## InSc5N6 (C2/m)
DFT (PBEsol) results
remark: without LO-TO splitting
top optical phonon: 582 cm⁻¹

## Ga4AlAs5 (I-4), (100) surface, 18.0 Å film
DFT (PBEsol) results
mean distance to the nearest neighbour: 2.476 Å
distance between the film's outermost nuclei: 16.90 Å
shortest distance between two atoms: 2.436 Å

## ordered In0.5Ga0.25Al0.25N(11-20) surface (P3m1), 8.4 Å slab
r2SCAN+D3(BJ) results
theoretical band gap: 1.10 eV

## Mg3CdCu8 (P-4m2), neutral Cu vacancy (site 1 of 2), 24-atom cell
DFT (PBEsol) results
density of states within about 0.4 eV of the Fermi level: 0.366 states/eV per atom

## W3TaS8 (Pmm2), neutral S vacancy defect (site 4 of 4), 24-atom supercell, elemental reference states
PET-MAD-S 1.6 (machine-learned potential) results
remark: doubtful: it includes the strain energy of another functional's geometry
defect formation energy: 3.61 eV

## CuAl2 (P-3m1)
DFT (PBE) results
density of states within about 0.2 eV of the Fermi level: 0.244 states/eV per atom
mean Fermi velocity: 10.09 10⁵ m/s

## ordered W0.5Mo0.5Se0.75Te1.25 (P3m1), neutral W vacancy defect (next to 6 Te), supercell size: 36 atoms
DFT (PBE) results
remark: doubtful
net spin moment of the cell: 0.236 μB
largest spin moment on one atom: 0.035 μB

## graphite (carbon) (P6_3/mmc), sheet, number of layers: 1
DFT-LDA results
cleavage energy: 0.19 J/m²